| crystal | theory | remark | d$_{TS}$(ad–Mo), shortest, lowest-barrier hop [Å] | adatom height at the transition state of the easiest hop, relative to the clean surface's outermost atom [Å] | Bader charge at the transition state for the most favourable hop [e] | magnitude of the adatom's Hirshfeld spin moment at the transition state of the lowest-barrier hop [Bohr magnetons] |
|---|---|---|---|---|---|---|
| one Co atom adsorbed on two Mo monolayers grown pseudomorphically on Ru(0001) | r2SCAN+rVV10 | functionals disagree on its spin; the added element's arrangement is assumed | 2.39 | 1.88 | -0.09 | 2.00 |